Simulation summary

Task: estimate the r2SCAN result for substitutional Cu on the Pd site (Cu_Pd) in tetragonal ScPdNi₂ (space group P4/mmm) (1 in 8) (remark: doubtful: the average over energy may be far from the value at the Fermi level itself, and can even change the other way).
Answer: spin polarisation near the Fermi level -51.86 %